Simulation summary

According to DFT (PBEsol), a (110)-oriented surface of AlMgScY [F-43m] (10.0 Å slab) has a theoretical energy gap of 0.00 eV. According to HSE06 hybrid DFT, NiRh₄Zn [C2/m] has a theoretical energy gap of 0.00 eV. According to DFT (PBEsol), a (010)-oriented surface of CuGe₂Sc₂ [C2/m] (6.0 Å slab) has a theoretical energy gap of 0.00 eV. According to HSE06 hybrid DFT, BeTe₂Zn [I-42d] has a theoretical energy gap of 2.77 eV.